{"compound": "orthorhombic radium nitrate (Ra(NO3)2)", "space_group": "Pnma", "system": "(001) facet", "method": "r2SCAN+rVV10", "ionisation energy [eV]": 6.81}
{"compound": "hexagonal ordered Mg0.25Zn0.75", "space_group": "P6_3/mmc", "method": "r2SCAN+rVV10", "shear modulus [GPa]": 16, "Young's modulus [GPa]": 43}
{"compound": "monoclinic Ba4P2S", "space_group": "Cc", "system": "(13-1) facet", "method": "r2SCAN+rVV10", "remark": "may be polar", "surface energy [J m⁻²]": 0.71}
{"compound": "HgSe", "space_group": "P-3m1", "method": "HSE06", "calculated band gap [eV]": 0.11, "experiment": "HgSe (F-43m): band gap 0.0 eV (zero-gap material)"}
{"compound": "BiO2", "space_group": "P21/c", "method": "r2SCAN", "bulk modulus B [GPa]": 97}
{"compound": "Ag8AuV7F48", "space_group": "C2/m", "method": "r2SCAN", "formation energy per atom [eV per atom]": -2.38}
{"compound": "trigonal Zr4Mg2Tb2NaB10", "space_group": "P-3m1", "method": "r2SCAN+rVV10", "remark": "4f moments left out", "net magnetization [μB/atom]": 0.00}
{"compound": "trigonal Sn2In5Sc3Zn2O18", "space_group": "P3", "method": "r2SCAN", "bulk modulus B [GPa]": 184}
{"compound": "Pd8Be", "space_group": "Fm-3m", "method": "r2SCAN", "ρ [g/cm³]": 10.92, "cohesive energy [eV per atom]": 4.10, "D(E_F) [per eV per atom]": 1.429}
{"compound": "orthorhombic Sn2AuPd5", "space_group": "Cmmm", "method": "r2SCAN", "volume [Å³ per atom]": 16.4}
{"compound": "YAgSe2", "space_group": "Pnma", "system": "(011) surface", "method": "r2SCAN", "surface energy [J m⁻²]": 0.50}
{"compound": "tetragonal Rb11SbTe4", "space_group": "I4/m", "method": "HSE06+D3", "calculated minimum direct band gap [eV]": 1.42, "calculated SOC-corrected band gap [eV]": 1.27, "ρ [g/cm³]": 3.59, "energy above the convex hull of competing phases [meV per atom]": 19}
{"compound": "Ti3TeS4", "space_group": "R-3m", "method": "r2SCAN", "net magnetization [μB/atom]": 0.01}
{"compound": "tetragonal ZnAg2GeTe4", "space_group": "I-4", "method": "HSE06+D3", "calculated band gap [eV]": 1.05}
{"compound": "tetragonal Cd2Re3Ti5", "space_group": "P4mm", "method": "r2SCAN+rVV10", "bulk modulus B [GPa]": 149}
{"compound": "orthorhombic Ag2GeS3", "space_group": "Cmc2_1", "system": "(100) facet", "method": "r2SCAN", "surface energy [J m⁻²]": 0.17}
{"compound": "orthorhombic zinc oxide (ZnO)", "space_group": "Cmcm", "method": "r2SCAN", "formation energy per atom [eV per atom]": -1.51, "experiment": "ZnO (wurtzite, P63mc): formation enthalpy -83.17 kcal/mol, or -1.803 eV/atom"}
{"compound": "Lu15AgBi16O48", "space_group": "P1", "method": "r2SCANh", "net magnetization [μB/atom]": 0.00}
{"compound": "triclinic Sn15AgCsTe15", "space_group": "P1", "method": "r2SCAN+rVV10", "formation energy per atom [eV per atom]": -0.28}
{"compound": "cubic AuPdTi6", "space_group": "Pm-3", "method": "PBEsol", "bulk modulus B [GPa]": 152}
{"compound": "orthorhombic Th2NiN3", "space_group": "Immm", "method": "r2SCAN", "ρ [g/cm³]": 10.98, "energy above the convex hull of competing phases [meV per atom]": 6, "cohesive energy [eV per atom]": 6.59, "D(E_F) [per eV per atom]": 0.23}
{"compound": "Y4InTe3", "space_group": "Pm-3m", "method": "r2SCAN", "average surface energy γ_avg of the Wulff particle [J m⁻²]": 0.53, "Wulff area fraction of the main facet family [%]": 100, "equilibrium crystal shape (ECS) flatness": 1, "elongation of the Wulff shape": 1, "Wulff shape sphericity Ψ": 0.81, "formation energy at a particle size of 5 nm [eV per atom]": -1.187}
{"compound": "monoclinic ThYAsTe2", "space_group": "P2_1/m", "method": "r2SCAN+rVV10", "net magnetization [μB/atom]": 0.00}
{"compound": "barite-type strontium sulfate", "method": "derived from a search for surface states (r2SCAN)", "remark": "may differ on a face or cut of like energy", "semi-local surface gap normalised to the bulk value, E_g,surf/E_g,bulk [%]": 92}